[the study of a defect in HSE06 (with r²SCAN's lattice and size correction)] monoclinic strontium metaniobate, interstitial Ga: ionisation energy of the defect's deepest level with respect to the nearer band edge (HSE06) = 0.96 eV
[the study of a defect in HSE06 (with r²SCAN's lattice and size correction)] ZnIn2SnP4 (space group I-42m), Zn-site Bi: ionisation energy of the defect's deepest level with respect to the nearer band edge (HSE06) = 0.24 eV
[a hydrogen-like model (on r²SCAN+rVV10's band mass)] β-niobium oxynitride, interstitial H (remark: a hydrogen-like estimate): ionisation energy of the defect's deepest level with respect to the nearer band edge (HSE06) = 0.02 eV, depth of the hydrogen interstitial donor level below the conduction band edge, from HSE06 = 0.02 eV
[a hydrogen-like model (on r²SCAN's band mass)] 6H-silicon carbide (space group P6_3mc), Si-site Sb (remark: a hydrogen-like estimate): ionisation energy of the defect's deepest level with respect to the nearer band edge (HSE06) = 0.08 eV, HSE06 antimony donor ionization energy = 0.08 eV